| formula | system | method | remark | result |
|---|---|---|---|---|
| Pca21-phase Hf0.5Zr0.5O2 with tin on 6.25% of its cation sites and charge-uncompensated vacancies on 1.56% of its O sites | stress-free, one quasi-random Hf15Zr15Sn2O63 cell, uniform polarization reversal with oxygen crossing the cation planes, through Pbcm | HSE06 on r2SCAN+rVV10 geometries | not checked against measurements | polarisation switching barrier 171.0 meV per formula unit |
| Cu2O(100) with 5.6×10¹⁴ cm⁻² bridging OH (copper native oxide model) | reaction O-H* + HfCp2Me2 → O-Hf(C5H5)2Me* + CH4 (HfCp2Me2 = bis(cyclopentadienyl)dimethylhafnium), 1.43 nm² cell | r2SCAN+rVV10 | - | d_TS(H–C) of the bond formed in the reaction 1.50 Å; d_TS(Hf–O) of the bond formed in the reaction 2.26 Å; d_TS(O–H) of the bond cleaved in the reaction 1.12 Å; d_TS(Hf–C) of the bond cleaved in the reaction 2.61 Å; lower bound on the imaginary frequency along the reaction coordinate at the transition state 742 cm⁻¹; ZPE(TS) − ZPE(separated reactants) -0.03 eV |
| gas-phase reaction ZrCl4 → ZrCl3 + Cl | - | PBE0-D3(BJ) | not checked against measurements | reaction enthalpy Δ_rH at T = 298 K 473.3 kJ mol⁻¹; reaction entropy ΔS at T = 298 K and p = 1 bar 144 J/(mol K) |
| tetragonal (P42/nmc) Hf0.5Zr0.5O2 with Ga on 12.5% of the cation sites and Nb on 12.5% of the cation sites | stress-free, one quasi-random Hf12Zr12Ga4Nb4O64 cell | r2SCAN+rVV10 | the tetragonal cell is distorted, and is tetragonal only on average | effective coordination number of niobium 5.3; average bond distance of Nb to its bonded neighbors 1.976 Å; effective coordination number of oxygen 2.9; average bond distance of O to its bonded neighbors 2.073 Å |